Computed values

r²SCAN on r²SCAN+rVV10 geometries run on (2×1)-reconstructed Si0.5Ge0.5(100) with each dimer atom capped by a single Cl, surface Si atom (bonded to 2 Ge, and to 2 O of the adsorbate; 1.2 Å below the adsorbate-free surface's top heavy atom) beside intact adsorbed RuO4, coverage 0.82 per nm² (remark: one random arrangement of the alloy; at best metastable, as a reacted form is lower; a bond of the surface opens) finished: ground-state q_Bader(Si) = 1.80 e, Bader charge of Si with the core hole (hole charge included) = 1.33 e
r²SCAN run on rhombohedral AlLaO3 [R-3c, no. 167], Si_Al-Sr_La associate, charge 0, atom: Si with 6 O at 1.80 to 1.83 Å, part of the defect finished: Si Bader charge q (ground state) = 3.22 e
r²SCAN run on quartz-type GeO2, Hf_Ge-Si_Ge associate, charge 0, atom: Si with 4 O at 1.61 to 1.64 Å, part of the defect finished: Si Bader charge q (ground state) = 3.23 e
r²SCAN on r²SCAN+rVV10 geometries run on structurally distorted (100)-oriented cubic TaN with a bare surface, Si atom (bonded to 3 H and N, and to N of the surface) of intact adsorbed trisilylamine, coverage 0.65 per nm² (remark: the thin slab distorts; the surface is metastable, as it has a lower form; at best metastable, as a reacted form is lower; a bond of the surface opens) finished: ground-state q_Bader(Si) = 2.81 e, Bader charge of Si with the core hole (hole charge included) = 2.14 e, adsorbate Bader electron gain in the core-hole state (overstates charge transfer) = 0.76
r²SCAN run on 4H-SiC [P63mc], Be on Si's site next to Mg on Si's site, 4H polytype, charge -2, on the Si site with 4 C at 1.88 to 1.89 Å (remark: the ground state's spin is unsure) finished: average Bader charge of 3 Si atoms 3.4 Å from the defect center = 2.73 e, atoms-in-molecules (AIM) charge of one carbon atom 3.4 Å from the defect's center = -2.71 e, average Bader charge of 2 Si atoms 4.0 Å from the defect center = 2.74 e
r²SCAN on r²SCAN+rVV10 geometries run on bare C54-TiSi2(001), surface Si atom (bonded to 2 Si and 4 Ti, and to Si of the adsorbate; 0.1 Å above the adsorbate-free surface's top heavy atom) beside reacted SiMe2Cl2 (split into C2H6ClSi (on Si and Ti) and Cl (on Ti)), coverage 0.64 per nm² (remark: the thin slab distorts; the surface is metastable, as it has a lower form; other products may be lower) finished: ground-state q_Bader(Si) = -0.29 e, Bader charge of Si with the core hole (hole charge included) = -1.24 e
r²SCAN on r²SCAN+rVV10 geometries run on hydroxylated wurtzite ZnO(10-10) bearing terminal OH, bridging OH and H2O at 3.0, 3.0 and 3.0 per nm² respectively, Si atom (in C3H9Si; bonded to 3 C, and to O of the surface) of reacted SiMe3Cl (split into C3H10OSi (with OH from the slab, with no bond to the surface) and Cl (on Zn)), coverage 0.75 per nm² (remark: other products may be lower) finished: ground-state q_Bader(Si) = 2.90 e, Bader charge of Si with the core hole (hole charge included) = 2.14 e, adsorbate Bader electron gain in the core-hole state (overstates charge transfer) = 0.23
r²SCAN on r²SCAN+rVV10 geometries run on bare, unpassivated (001) surface of the monoclinic polymorph of HfO2, Si atom (in C3H10NSi; bonded to N and 3 C) of reacted SiMe3(NHSiMe3) (split into C3H10NSi (on Hf) and C3H9Si (on O)), coverage 0.95 per nm² (remark: the surface is metastable, as it has a lower form; other products may be lower) finished: ground-state q_Bader(Si) = 2.85 e, Bader charge of Si with the core hole (hole charge included) = 2.09 e, adsorbate Bader electron gain in the core-hole state (overstates charge transfer) = 0.16
r²SCAN on r²SCAN+rVV10 geometries run on clean Cu2O(111) slab, Si atom (bonded to 2 N and 2 C) of intact adsorbed SiMe2(NMe2)2, coverage 0.81 per nm² (remark: another termination may be more stable; the surface is metastable, as it has a lower form) finished: ground-state q_Bader(Si) = 2.91 e, Bader charge of Si with the core hole (hole charge included) = 2.32 e, adsorbate Bader electron gain in the core-hole state (overstates charge transfer) = 0.17
r²SCAN on r²SCAN+rVV10 geometries run on Si(111) slab with every first-layer Si terminated by a single CH3, surface Si atom (bonded to 3 Si, and to F of the adsorbate; 2.0 Å below the adsorbate-free surface's top heavy atom) beside reacted ClF3 (split into ClF (with no bond to the surface), CH3F (with CH3 from the slab, with no bond to the surface) and F (on Si)), coverage 0.87 per nm² (remark: other products may be lower) finished: ground-state q_Bader(Si) = 0.59 e, Bader charge of Si with the core hole (hole charge included) = -0.38 e
r²SCAN on r²SCAN+rVV10 geometries run on bare, unpassivated (-111) surface of the monoclinic polymorph of ZrO2, Si atom (in C3H9OSi; bonded to O and 3 C) of reacted SiMe3(OH) (split into C3H9OSi (on Zr) and H (on O)), coverage 0.75 per nm² (remark: other products may be lower) finished: ground-state q_Bader(Si) = 2.91 e, Bader charge of Si with the core hole (hole charge included) = 2.26 e, adsorbate Bader electron gain in the core-hole state (overstates charge transfer) = 0.16
r²SCAN on r²SCAN+rVV10 geometries run on clean TiN(100) slab, Si atom (bonded to 3 H and Cl, and to N of the surface) of intact adsorbed SiH3Cl, coverage 0.86 per nm² (remark: at best metastable, as a reacted form is lower) finished: ground-state q_Bader(Si) = 2.72 e, Bader charge of Si with the core hole (hole charge included) = 1.70 e, adsorbate Bader electron gain in the core-hole state (overstates charge transfer) = 0.79
r²SCAN on r²SCAN+rVV10 geometries run on bare (10-10)-oriented β-Si3N4 surface, surface Si atom (bonded to 3 N, and to C of the adsorbate; 0.5 Å above the adsorbate-free surface's top heavy atom; one of 2 alike) beside reacted GaMe3 (split into CH3Ga (on N) and 2 × CH3 (on Si)), coverage 0.76 per nm² (remark: other products may be lower) finished: ground-state q_Bader(Si) = 3.03 e, Bader charge of Si with the core hole (hole charge included) = 2.75 e, difference between the highest and lowest initial-state Si 2p3/2 shifts of like atoms = 0.19 eV
r²SCAN run on NZr [Fm-3m, no. 225], Si_Zr at the (111) CTB with a cation twin plane finished: Bader charge on Si at the site closest to the fault plane = 0.87 e, distance between silicon and its closest atom, for Si on the site nearest the fault plane = 1.88 angstrom, Bader charge on Si in the bulk-like region far from the fault = 2.85 e, nearest-neighbor distance of Si far from the fault = 1.839 angstrom, relaxation volume Ω_rel in the bulk-like region distant from the fault = -3.6 Å3
r²SCAN run on cubic O3Y2 [Ia-3, no. 206], Si_Y-Zr_Y associate, charge -2, on the Y site with 6 O at 2.25 to 2.33 Å and the Y site with 6 O at 2.28 Å, atom: Si with 2 O at 1.77 to 1.81 Å, part of the defect finished: Si Bader charge q (ground state) = 0.57 e
r²SCAN on r²SCAN+rVV10 geometries run on bare Ir(111), Si atom (in C8H20N2Si; bonded to 2 N, and to 2 Ir of the surface) of reacted SiH2(NHtBu)2 (split into C8H20N2Si (on Ir) and 2 × H (on Ir)), coverage 0.63 per nm² (remark: other products may be lower) finished: ground-state q_Bader(Si) = 2.43 e, Bader charge of Si with the core hole (hole charge included) = 1.46 e, adsorbate Bader electron gain in the core-hole state (overstates charge transfer) = 1.70
r²SCAN run on Ge [Fd-3m], cleavage through a sheet of Si on Ge sites in the (100) plane, 1.55 Si per nm² or 1 per 4 primitive cells of the plane, neutral cell, cut between atomic planes 1.42 Å apart, with Si on the relaxed surface after cleaving finished: Bader charge on Si = 0.16 e, closest Si-Ge contact = 2.386 angstrom, Si height above the topmost host atom = -0.92 angstrom
r²SCAN run on alpha-quartz O2Si, Ir_i, charge +3, atom: Si with 4 O at 1.56 to 1.71 Å, 2.8 Å from the defect finished: Si Bader charge q (ground state) = 3.22 e, shift in the QTAIM atomic charge of Si from its value in the defect-free crystal = -0.01 e
r²SCAN on r²SCAN+rVV10 geometries run on clean NiSi(010) (Pnma setting, b the shortest axis), surface Si atom (bonded to 4 Ni and Si, and to O of the adsorbate; level with the adsorbate-free surface's top heavy atom) beside intact adsorbed Si(OEt)4, coverage 0.44 per nm² (remark: the thin slab distorts; the surface is metastable, as it has a lower form) finished: ground-state q_Bader(Si) = 0.67 e, Bader charge of Si with the core hole (hole charge included) = -0.03 e
r²SCAN on r²SCAN+rVV10 geometries run on clean (0001) surface of hexagonal La2O3, Si atom (bonded to N and 3 C) of intact adsorbed SiMe3(NMe2), coverage 0.83 per nm² (remark: a little less sure, as it converged slowly) finished: Bader charge of Si with the core hole (hole charge included) = 2.07 e, adsorbate Bader electron gain in the core-hole state (overstates charge transfer) = 0.09
r²SCAN run on Si on Ta's site in amorphous Ir45Ta55, mean over sites (remark: a learned potential made the glass) finished: Bader charge of Si = -0.14 e, volume assigned to silicon by Bader partitioning of the charge density = 13.4 Å3, Si magnetic moment = 0 μB, shortest Si–X distance (X = any atom) = 2.50 angstrom
r²SCAN run on Si_W in a-Ni55W45, mean over sites (remark: a learned potential made the glass) finished: Bader charge of Si = -0.06 e, volume assigned to silicon by Bader partitioning of the charge density = 12.8 Å3, Si magnetic moment = 0 μB, shortest Si–X distance (X = any atom) = 2.31 angstrom
r²SCAN run on NbAl3 [I4/mmm], Si on Nb's site finished: Bader charge on Si = -2.42 e, local magnetic moment on Si = 0 μB, relaxation volume = 4.8 Å3, closest Si-Al contact = 2.57 angstrom
r²SCAN on r²SCAN+rVV10 geometries run on bare Pt(111), Si atom (bonded to N and 3 C) of intact adsorbed SiMe3(NMe2), coverage 0.94 per nm² finished: ground-state q_Bader(Si) = 2.83 e, Bader charge of Si with the core hole (hole charge included) = 2.03 e, adsorbate Bader electron gain in the core-hole state (overstates charge transfer) = 0.41